compound & symmetry & system & measured & functional & remark & result \\
\hline
Lu2Ge2O7 & P-1 & Ge on Lu's site, site 2i at 0.23 0.45 0.24, in the growth that favours it most & - & r²SCAN with HSE06 band edges & - & midgap formation energy 1.27 eV \\
orthorhombic LiCa$_{2}$InGe$_{2}$ & Pnma, No. 62 & (101) facet, Li termination above LiGe & - & r²SCAN & - & E$_{surf}$ 0.9 J/m2 \\
rhombohedral Pb$_{2}$ZrTiO$_{6}$ & R3m, No. 160 & $\mathrm{Ru_{Ti}}$, in the growth that favours it most & - & r²SCAN with HSE06 band edges & - & midgap formation energy 0.49 eV \\
tetragonal zircon BiVO4 & I41/amd & Si on V's site & - & r²SCAN with HSE06 band edges & further charges may be stable & N$_{unpaired}$ (q = 0) 1; N$_{unpaired}$ (q = -1) 0.00 \\
theta-Al$_{2}$O$_{3}$ & - & $\mathrm{Mg_{Al}}$, site 4i at 0.34 0 0.18 & - & DD-RSH-CAM & further charges may be stable & photoluminescence linewidth at 300 K for recombination of a conduction-band electron with the defect in charge state 0 0.88 eV \\
BaPt2P3 & P21/c & Ge on P's site, site 4e at 0.28 0.62 0.58 & - & r²SCAN with HSE06 band edges & further charges may be stable & (+/-) defect level above the top of the valence band 0.30 eV; (+/-) defect level below the bottom of the conduction band 0.17 eV \\
cubic RuSe$_{2}$ & Pa$\bar{3}$, No. 205 & $\mathrm{Sb_{Se}}$ & - & r²SCAN with HSE06 band edges & - & (0/-) defect level above the top of the valence band 0.04 eV; (0/-) defect level below the bottom of the conduction band 1.22 eV \\
β-InSe & - & $\mathrm{As_{Se}}$, in the growth that favours it most & - & r²SCAN+rVV10 with HSE06 band edges & - & E$_{form}$ at the VBM (q = 0) 1.38 eV; E$_{form}$ at the VBM (q = -1) 1.42 eV \\
orthorhombic Mg$_{2}$InPN$_{4}$ & Pmn2$_{1}$, No. 31 & $\mathrm{Mg_{In}}$ & - & r²SCAN with HSE06 band edges & further charges may be stable & N$_{unpaired}$ (q = 0) 1; N$_{unpaired}$ (q = -1) 0.00 \\
Ti3P-type La$_{3}$Ge & - & (001) facet, 2 La termination above La, La, LaGe, LaGe, La, La, 2 La and Ge and, on the other side, LaGe termination above La & - & r²SCAN & - & mean E$_{surf}$ 0.87 J/m2; mean tensile surface stress τ (in-plane average) 0.7 N/m \\
MgO & Fm-3m & N on O's site next to interstitial H & - & HSE & N_O–H_i(+4) may not be converged; N_O(+4) may not be converged & association energy for Fermi level at the valence band maximum (positive if bound) -0.81 eV \\
tetragonal BeAl$_{2}$SiN$_{4}$ & I$\bar{4}$2m, No. 121 & $\mathrm{V_{N}}$ & - & HSE & - & (3+/2+) defect level above the top of the valence band 0.81 eV; (3+/2+) defect level below the bottom of the conduction band 3.88 eV; (2+/+) defect level above the top of the valence band 0.92 eV; (2+/+) defect level below the bottom of the conduction band 3.77 eV; (+/0) defect level above the top of the valence band 4.16 eV; (+/0) defect level below the bottom of the conduction band 0.53 eV \\
orthorhombic Y$_{3}$Mg$_{5}$ & Cmmm, No. 65 & (010) facet, Y termination above 2 Mg & - & r²SCAN & - & workfunction 3.5 eV \\
beta-Ga2O3 & C2/m & Fe on Ga's site next to S on O's site & - & PBE0 & Fe_Ga–S_O(+5) may not be converged; the host may rearrange around Fe_Ga–S_O(+5); S_O(+4) may not be converged; the host may rearrange around S_O(+4) & association energy for $\mathrm{Fe_{Ga}}^{•}$ + $\mathrm{S_{O}}^{••••}$ -> ($\mathrm{Fe_{Ga}}$–$\mathrm{S_{O}}$)$^{•••••}$ (positive if bound) 0.25 eV \\
monoclinic ZrSe$_{3}$ & P2$_{1}$/m, No. 11 & $\mathrm{As_{Se}}$, site 2e at 0.61 0.25 0.83, in the growth that favours it most & - & r²SCAN+rVV10 with HSE06 band edges & - & E$_{form}$ at the VBM (q = +3) 1.29 eV; E$_{form}$ at the VBM (q = +2) 1.19 eV; E$_{form}$ at the VBM (q = +1) 1.11 eV; E$_{form}$ at the VBM (q = 0) 1.15 eV; E$_{form}$ at the VBM (q = -1) 1.65 eV \\
tetragonal Ag$_{3}$InGa$_{2}$Se$_{6}$ & I$\bar{4}$, No. 82 & $\mathrm{V_{Ga}}$, site 2b at 0 0 0.5, in the growth that favours it most & - & r²SCAN+rVV10 with HSE06 band edges & - & midgap formation energy 1.80 eV \\
tetragonal BaIn$_{4}$ & I4/mmm, No. 139 & (001) facet, half a layer of Ba termination above In & - & r²SCAN & - & E$_{surf}$ 0.7 J/m2 \\
trigonal ScInW$_{2}$O$_{8}$ & P$\bar{3}$m1, No. 164 & (0001) facet, half a layer of In termination above O & - & r²SCAN+U & - & E$_{surf}$ 0.2 J/m2 \\
monoclinic WSiO$_{5}$ & C2/c, No. 15 & (001) facet, half a layer of SiO termination above O & - & r²SCAN & - & vertical relaxation of surface silicon (negative towards the centre of the slab) -1.03 angstrom; vertical relaxation of surface oxygen (negative towards the centre of the slab) -0.08 angstrom \\
Sc5Bi3 & Pnma & neutral Sc vacancy, site 4c at 0.23 0.25 0.32, Sc-rich & - & r²SCAN & - & formation energy before geometry optimization 1.11 eV; ΔM$_{net}$ 0.0 μB \\
tetragonal AgCu$_{2}$PSe$_{4}$ & I$\bar{4}$2m, No. 121 & (001) facet, half a layer of Cu termination above 2 Se & - & r²SCAN & - & vertical relaxation of surface copper (negative towards the centre of the slab) -1.16 angstrom \\
Gd2S3-type Y$_{2}$O$_{3}$ & - & (101) facet, Y termination above O & Y2O3 (cubic, Ia-3): mean surface energy = 1.66 J/m² (surface enthalpy) & r²SCAN & - & E$_{surf}$ 1.3 J/m2 \\
monoclinic Bi$_{2}$MgO$_{4}$ & C2/m, No. 12 & $\mathrm{Bi_{Mg}}$ & - & HSE & - & (3+/+) defect level above the top of the valence band 1.27 eV; (3+/+) defect level below the bottom of the conduction band 1.95 eV \\
As$_{2}$S$_{2.833}$O$_{0.167}$ & P2$_{1}$/c, No. 14 & random-alloy phase & - & r²SCAN+rVV10 & - & mean nearest-neighbor As–S bond distance 2.28 angstrom; mean nearest-neighbor As–O bond distance 1.83 angstrom \\